DFT results

Crystal, Symmetry, Case, Method, Remark, Result
CoGa₂Al₆(001) surface, Immm, t_film = 6.2 Å, r2SCAN, -, N(E) within ~0.2 eV of E_F 0.340 states/eV per atom
ScHfCo₂(110) surface, P4/mmm, t_film = 4.4 Å, LDA, -, N(E) within ~0.2 eV of E_F 0.996 states/eV per atom; maximum local spin moment 0.000 Bohr magnetons
laurionite-type HPbOI(010) surface, -, t_film = 10.4 Å, HSE06, -, surface energy γ 0.20 J/m2
Cd₅ZnTe₆, R3, "antimony on the tellurium site (site 3 of 4), sublattice concentration 1/12", LDA, doubtful: it includes the strain energy of another functional's geometry, ΔE_sub 1.48 eV
Pb₃SnSe₄(010) surface, C2/m, t_film = 10.7 Å, HISS+SOC, doubtful: the gap is so narrow that the bands may be crossed or inverted, calculated lowest direct band-gap energy E_dir 0.047 eV
CoAlCl₆, -, "rhodium on the cobalt site in a sheet, sublattice concentration 1/4", LDA, -, ionization energy 6.71 eV
Ta₆TiC₇, R-3m, "nitrogen on the carbon site (site 1 of 4), N doping level: 14.3%", r2SCAN-L, -, N(E) within ~0.4 eV of E_F 0.333 states/eV per atom
ScGeTe(100) surface, P4/nmm, t_film = 17.2 Å, v2-sregTM, -, N(E) within ~0.2 eV of E_F 0.471 states/eV per atom